DFT results

O dangling bond (backed by three Hf) with added H near the interface of amorphous HfO2 on monolayer WS2, distance from interface 2 into the amorphous HfO2: 1.5 Å
functional: r²SCAN+rVV10
remark: one site in one model; a lower structure may be missing; not checked against measurements
reaction energy for passivation exchanging atoms with gas-phase H2, Fermi level at mid-gap of monolayer WS2, exothermic negative: -1.38 eV

complex of one oxygen vacancy and 2 hydrogen atoms near the a-La2O3/a-HfO2 interface, distance from interface 1 into the amorphous HfO2: 0.5 Å
functional: r2SCAN
remark: one site in one model; a lower structure may be missing; includes a wider rearrangement of the stack; not checked against measurements
ΔE_pass relative to H2 molecules, E_F at mid-gap of a-La2O3 (negative = exothermic): -0.95 eV

near-interface Ga dangling bond (three N neighbours) with an extra H, Si3N4 on polar-face GaN, in the GaN, 0.6 Å away from interface 1 with Si3N4, gallium face (0001)
functional: HISS
remark: one site in one model; a lower structure may be missing; not checked against measurements
passivation reaction energy E_r (products minus reactants) using H2 molecules as the reference, with the Fermi level halfway between the GaN band edges: -0.22 eV

La replacing Al, plus added H, near the interface of an amorphous Al2O3 layer on amorphous InGaZnO4, distance from interface 1 into the amorphous Al2O3: 1.1 Å
functional: HISS
remark: one site in one model; includes a wider rearrangement of the stack; not checked against measurements
ΔE_pass relative to H2 molecules, E_F at mid-gap of a-InGaZnO4 (negative = exothermic): -2.25 eV